Formula, Symmetry, System, Theory, Remark, Result
the aqueous cleavage of the Si-Br bond of Si(SiH3)3-Br (a cluster model of silicon after a halogen's etch) by water, -, "6 further explicit waters, in pure water, associative path", r2SCAN-D4/SMD//B3LYP-D4, "this method missed its lab check; the change with temperature is unreliable; rough, as its top isn't a saddle", "log10 of the Eyring rate per bond in s⁻¹ (80 °C, in pure water) 7.5; log10 of the Eyring rate per bond in s⁻¹ (160 °C, in pure water) 7.0"
bare Cu(111), -, "C atom (in C3H9Si; bonded to 3 H and Si; one of 3 alike) of the adsorbed product of the step SiHMe3 → SiMe3* + H*, coverage 1.14 per nm²", RPBE ΔSCF on r2SCAN+rVV10 geometries, "its lab check passed, but had no case like this; the product may have lower forms", "core-level C 1s binding energy (from the Fermi level, calibrated to one measured line) 283.63 eV"
HfO2/SiO2/Si0.5Ge0.5(001) (channel strained to Si), -, O atom (bonded to 2 Si at 1.65 to 1.66 Å with an angle of 139°; 2.6 Å from the defect's centre; 2.9 Å into the amorphous SiO2 from the Si0.5Ge0.5/SiO2 interface at the channel's upper face) at an O vacancy (charge 0; 2.3 Å into the amorphous SiO2 from the Si0.5Ge0.5/SiO2 interface at the channel's upper face) in a stack, PBEsol ΔSCF on HSE06 geometries, atoms' shifts narrowly missed their lab check; one small model of the interface; the alloy is an ordered stand-in, core-level O 1s binding-energy shift (relative to the same atom without the defect) -0.39 eV; initial-state part of the O 1s shift (relative to the same atom without the defect) -0.08 eV; final-state (screening) part of the O 1s shift (relative to the same atom without the defect) -0.31 eV
aqueous oxidation of the Si-Si bond of Si(OH)3-SiH2PH2 (a cluster model of phosphorus-doped silicon) by HO2⁻, -, "3 further explicit waters, etchant at 1 mol/L, multistep oxidation", PBE0-D3(BJ)/SMD//B3LYP-D4, this method missed its lab check; the change with temperature is unreliable, "log10 of the Eyring rate per bond in s⁻¹ (80 °C, 1 mol/L of etchant) 6.5"
beta-Si3N4, "P63/m, hexagonal", "defect pair of phosphorus replacing silicon and phosphorus replacing silicon, net spin 1 μB at charge -1 and 0 μB at charge -2", r2SCAN + one-dimensional multiphonon theory with HSE06 coupling, "it has rearranged away from the named sites; one charge is never the lowest (negative U); other routes probably dominate; such values missed their lab check badly, and real capture can be far faster", direct multiphonon capture cross-section at 300 K (hole capture at charge -2) 4.4e-22 cm²
SiH2I2* dissociation to SiH2I* and I* on the Co/Si-terminated CoSi(100) surface at a preadsorbed Cl coverage of 8.5 nm⁻², -, 1.17 nm² cell, rev-vdW-DF2, "this method missed its lab check on clean surfaces' barriers; the surface itself rearranges; the layer rearranges into a higher form than its reference, and a lower one may exist; the saddle has no imaginary mode on a rigid slab; the barrier may be too low, as DFT didn't follow the whole path", reverse activation barrier from the separately adsorbed products 1.11 eV
interstitial H in amorphous In-W oxide (In:W = 14:1), -, mean over samples, HSE06 (relaxed in HSE06), "a learned potential made the glass; not checked against measurements; the RPA puts such levels lower in energy; single trapped electrons weren't searched, and may be lower in hybrids", "transition level below conduction band (+1/-1, between each charge's most stable site, counting only the hydride at -1) -1.15 eV"
H_i in a-In-Ta-O (In:Ta = 5:1), -, "12 sampled sites that can trap electrons, Fermi level at the conduction band minimum", r²SCAN, "a learned potential made the glass; not checked against measurements; single trapped electrons weren't searched, and may be lower in hybrids", share of sites whose stable charge is +1 100 %